Simulation summary

TPSS gives Hf2InN [P63/mmc] (remark: doubtful: it includes the strain energy of another functional's geometry) a formation energy of -1.10 eV per atom.
EAM (force field) gives trigonal Co4Pd3Ni3 [P3m1] (+1% uniaxial strain along [11-20]) a volume of 12.4 Å³ per atom.
PBEsol predicts that orthorhombic In2Ga3P5 [Imm2] has a bulk modulus of 76 GPa.
MACE-MPA-0 (machine-learned potential) predicts that rhombohedral CoNi2Si4 [R-3m] has an elastic constant C44 of 75.84 GPa, a Poisson's ratio (Hill average) of 0.406, a longitudinal speed of sound in a polycrystal of 5.987 km/s, a transverse speed of sound in a polycrystal of 2.381 km/s and an elastic Debye temperature of 341.4 K.
BEEF-vdW gives orthorhombic Sn2Si4C3Ge3 [Pmm2] a density of states within about 0.4 eV of the Fermi level of 0.048 states/eV per atom.
GW (G0W0@PBEsol) predicts that trigonal SnPtS4 [P3m1] (-3% biaxial strain in the (0001) plane, other dimensions held) has a calculated band gap of 1.25 eV.
HSE06 gives Ga4AlInN6 [Cmmm] a volume of 9.8 Å³ per atom.
r²SCAN+D3(BJ)+SOC gives monoclinic W2ReS3Se3 [Cm] a density of states within about 0.2 eV of the Fermi level of 0.470 states/eV per atom.
BEEF-vdW predicts that triclinic BaK2GeSSe3 [P1] (remark: doubtful) has a mean electron effective mass of 0.36 electron masses.
HSE06 predicts that rhombohedral Mg3La2O6 [R3m] (remark: doubtful: the cell is unstable against strain in DFT) has an elastic constant C11 of 122.3 GPa, an elastic constant C12 of 109.4 GPa, an elastic constant C13 of 78.13 GPa, an elastic constant C33 of 181.4 GPa and an elastic constant C44 of 21.92 GPa.
BEEF-vdW predicts that Ru2Rh2Co [R3m] has a net magnetic moment of 0.39 μB per atom.
HSE06 predicts that monoclinic InGeP [Cm] has a density of states within about 0.2 eV of the Fermi level of 0.275 states/eV per atom.
Experimentally, unstrained Se0.5Te0.5 (alloy, P3121) has an optical gap of 0.75 eV (approximate, nominal composition, optical absorption). MN12-SX predicts that monoclinic SeTe [C2/m] (+2% biaxial strain in the (001) plane, other dimensions held) has a calculated band gap of 0.00 eV.
PBEsol predicts that monoclinic In3Al2GaN5P [Cm] has a volume of 14.4 Å³ per atom.
evGW0@PBEsol gives monoclinic C6HI2N3O6 [C2] (at 1.5 GPa) a calculated smallest direct gap of 4.237 eV.
PBEsol gives triclinic FeMn3Pd3 [P1] a volume of 13.2 Å³ per atom.
r2SCAN predicts that tetragonal Na2AgPd3Al4 [P-4m2] has a density of 5.125 g/cm³, a mean distance to the nearest neighbour of 2.640 Å, a lattice constant a of 4.315 Å, a lattice constant c of 10.11 Å and a mean distance from the Na site to its 18 nearest neighbours of 3.364 Å.
r2SCAN predicts that tetragonal FeIr6Al [P4/mmm] (spins parallel) has a density of states within about 0.4 eV of the Fermi level of 0.831 states/eV per atom, a spin polarisation near the Fermi level of 8.76 % and a largest spin moment on one atom of 3.072 μB.
HSE06 predicts that orthorhombic Ru3Co [Imm2] has a net magnetic moment of 0.33 μB per atom.
r2SCAN predicts that monoclinic Mg2Zn4SSe5 [Cm] has a mean electron effective mass of 0.17 electron masses.
BEEF-vdW gives orthorhombic NbRuCoAl [Pmmm] (remark: doubtful: it includes the strain energy of another functional's geometry) a formation energy of -0.40 eV per atom.
r2SCAN gives tetragonal BaSrFe2O6 [P4/mmm] (spins up-up-down) a largest spin moment on one atom of 3.384 μB.
LDA predicts that cubic K2RuI6 [Fm-3m] (remark: doubtful: it includes the strain energy of another functional's geometry) has a formation energy of -0.95 eV per atom.
PBEsol predicts that HfVNb2N2 [Amm2] has a density of states within about 0.2 eV of the Fermi level of 0.730 states/eV per atom.